First-principles data

[PET-OMAD-S (machine-learned potential)] cubic ordered LiMg0.5Zn0.5 in Fm-3m: shear modulus (Hill average) = 15.86 GPa, Young's modulus (Hill average) = 40.75 GPa, elastic constant C11 = 37.36 GPa, elastic constant C12 = 28.65 GPa, elastic constant C44 = 34.70 GPa, Poisson's ratio (Hill average) = 0.285
[PBEsol] zinc-blende AlAs in F-43m, at 4.5 GPa: shear modulus (Hill average) = 39.29 GPa, Young's modulus (Hill average) = 103.0 GPa, elastic constant C11 = 124.7 GPa, elastic constant C12 = 73.88 GPa, elastic constant C44 = 52.64 GPa [experiment: AlAs (F-43m) at ambient pressure: shear modulus 44 GPa, Young's modulus 116 GPa, C12 57 GPa; AlAs (zinc blende, F-43m) at ambient pressure: C11 119.3 GPa (300 K), C44 57.2 GPa (300 K)]
[PET-OMat-S (machine-learned potential)] HfWTi2C4 in Pmmm: shear modulus (Hill average) = 180.2 GPa, Young's modulus (Hill average) = 442.1 GPa, Poisson's ratio (Hill average) = 0.227, longitudinal speed of sound in a polycrystal = 7.245 km/s, transverse speed of sound in a polycrystal = 4.306 km/s, elastic Debye temperature = 642.0 K
[SevenNet-l3i5 (machine-learned potential)] K4Na2AsSb in P-6m2: shear modulus (Hill average) = 7.71 GPa, Young's modulus (Hill average) = 19.70 GPa, elastic constant C11 = 28.03 GPa, elastic constant C12 = 13.41 GPa, elastic constant C13 = 8.04 GPa, elastic constant C33 = 20.63 GPa
[SevenNet-0+D3(BJ) (machine-learned potential)] rhombohedral Ca2In4SO7 in R3m: shear modulus (Hill average) = 21.91 GPa, Young's modulus (Hill average) = 61.21 GPa, highest zone-centre vibration of the computed cell = 536.4 cm⁻¹, energy of mixing from CaIn2O4 and CaIn2S4 in the Fd-3m structure = 39.75 meV/atom, Poisson's ratio (Hill average) = 0.397, longitudinal speed of sound in a polycrystal = 4.901 km/s
[PBEsol] trigonal KGaAsH in P3m1: shear modulus (Hill average) = 22.87 GPa, Young's modulus (Hill average) = 56.07 GPa, elastic constant C11 = 93.66 GPa, elastic constant C12 = 26.32 GPa, elastic constant C13 = 17.00 GPa
[PET-OMat-S (machine-learned potential)] tetragonal MoNi in P4/mmm: shear modulus (Hill average) = 89.38 GPa, Young's modulus (Hill average) = 237.3 GPa, elastic constant C11 = 403.1 GPa, elastic constant C12 = 102.2 GPa, elastic constant C13 = 194.8 GPa, elastic constant C33 = 275.1 GPa
[SevenNet-0 (machine-learned potential)] orthorhombic NbTaV in Imma: shear modulus (Hill average) = 32.12 GPa, Young's modulus (Hill average) = 90.71 GPa, highest zone-centre vibration of the computed cell = 206.2 cm⁻¹, energy of mixing from NbV2 and NbTa2 in the Fd-3m structure = 29.64 meV/atom, Poisson's ratio (Hill average) = 0.412, longitudinal speed of sound in a polycrystal = 4.520 km/s
[PET-OMat-S (machine-learned potential)] monoclinic VMoSiGe3 in Cm: shear modulus (Hill average) = 117.9 GPa, Young's modulus (Hill average) = 280.5 GPa, highest zone-centre vibration of the computed cell = 318.8 cm⁻¹, energy of mixing from VMoSi4 and VMoGe4 in the C2/m structure = 24.98 meV/atom, Poisson's ratio (Hill average) = 0.190, longitudinal speed of sound in a polycrystal = 6.439 km/s
[LDA] TeAsF in P3m1: shear modulus (Hill average) = 20.93 GPa, Young's modulus (Hill average) = 54.94 GPa, elastic constant C11 = 120.2 GPa, elastic constant C12 = 46.60 GPa, elastic constant C13 = 39.49 GPa
[MACE-MPA-0 (machine-learned potential)] orthorhombic MgRhCuZn in Pmmm: shear modulus (Hill average) = 47.06 GPa, Young's modulus (Hill average) = 124.4 GPa, Poisson's ratio (Hill average) = 0.322, longitudinal speed of sound in a polycrystal = 4.904 km/s, transverse speed of sound in a polycrystal = 2.513 km/s, elastic Debye temperature = 345.5 K
[PET-OMat-S (machine-learned potential)] monoclinic Hf6Al3C2N in C2/m: shear modulus (Hill average) = 82.62 GPa, Young's modulus (Hill average) = 205.8 GPa, highest zone-centre vibration of the computed cell = 628.9 cm⁻¹, energy of mixing from Hf2AlN and Hf2AlC in the R-3m structure = -15.45 meV/atom, Poisson's ratio (Hill average) = 0.245, longitudinal speed of sound in a polycrystal = 4.941 km/s
[SevenNet-l3i5 (machine-learned potential)] tetragonal LiSr2NTe in P4/mmm: shear modulus (Hill average) = 29.08 GPa, Young's modulus (Hill average) = 72.45 GPa, elastic constant C11 = 83.38 GPa, elastic constant C12 = 33.92 GPa, elastic constant C13 = 27.55 GPa, elastic constant C33 = 82.62 GPa
[PET-OMAD-S (machine-learned potential)] cubic Ti4NiPt3Ge4 in P-43m: shear modulus (Hill average) = 67.35 GPa, Young's modulus (Hill average) = 176.6 GPa, highest zone-centre vibration of the computed cell = 299.8 cm⁻¹, energy of mixing from TiPtGe and TiNiGe in the F-43m structure = 11.89 meV/atom, Poisson's ratio (Hill average) = 0.311, longitudinal speed of sound in a polycrystal = 5.122 km/s
[PBEsol] rhombohedral In5PAs3Sb in R3m: shear modulus (Hill average) = 24.52 GPa, Young's modulus (Hill average) = 63.86 GPa, elastic constant C11 = 90.55 GPa, elastic constant C12 = 38.55 GPa, elastic constant C13 = 31.68 GPa, elastic constant C33 = 99.60 GPa
[PET-OMat-S (machine-learned potential)] hexagonal TaRhNi in P6_3/mmc: shear modulus (Hill average) = 67.71 GPa, Young's modulus (Hill average) = 185.7 GPa, elastic constant C11 = 356.8 GPa, elastic constant C12 = 249.9 GPa, elastic constant C13 = 130.4 GPa, elastic constant C33 = 432.3 GPa